Computed values

Compound; Symmetry; System; Theory; Remark; Result
Li2InAlTe4; I-4; -; PBE; -; hole mass (harmonic mean over directions) 0.388 m_e
Mo2SeTe3; P-6m2; -1% biaxial strain in the (0001) plane; LDA; doubtful; hole mass (harmonic mean over directions) 1.786 m_e
defect chalcopyrite ZnGa2Se4; I-4; -; LDA; -; hole mass (harmonic mean over directions) 0.245 m_e
orthorhombic silicon(IV) selenide; -; -; PBE+D3(BJ); -; hole mass (harmonic mean over directions) 1.193 m_e
SnSi13; R3; -; r2SCAN; -; "hole mass (harmonic mean over directions) 0.215 m_e; shear modulus (Hill average) 63.94 GPa; Young's modulus (Hill average) 155.5 GPa; elastic constant C11 183.7 GPa; elastic constant C12 49.23 GPa"
LiCuO; Cmme; -; PBE; -; hole mass (harmonic mean over directions) 0.858 m_e
ordered Cd0.5Zn0.5Se; P3m1; -; PBEsol; -; hole mass (harmonic mean over directions) 0.194 m_e
InGaAl2N4; P-6m2; pressure: 4 GPa; r2SCAN; -; hole mass (harmonic mean over directions) 0.599 m_e
CoAlO3; R-3; pressure: 9 GPa; PBEsol; doubtful; hole mass (harmonic mean over directions) 3.745 m_e
tausonite (strontium titanium trioxide); -; -; LDA; doubtful; hole mass (harmonic mean over directions) 1.095 m_e
scandium orthotantalate; P-4m2; -; PBE; -; hole mass (harmonic mean over directions) 1.201 m_e
In2GaAlS5O; Cm; -1.2% uniaxial strain along [010]; mBJ; doubtful; hole mass (harmonic mean over directions) 1.380 m_e
ordered Mo0.75W0.25S2; Imm2; uniaxial strain ε = +0.5% along [100]; PBE+D3(BJ); -; "hole mass (harmonic mean over directions) 0.688 m_e; energy relative to the unstrained cell 0.261 meV/atom; uniaxial stress, positive in tension 1.096 GPa"
TiSi3O8; Immm; -; LDA; -; hole mass (harmonic mean over directions) 1.499 m_e
aluminium monoselenide; C2/m; -; PBEsol+D3(BJ); -; hole mass (harmonic mean over directions) 0.444 m_e
ordered In0.25Ga0.75N; P-6m2; -; PBE; doubtful; hole mass (harmonic mean over directions) 0.642 m_e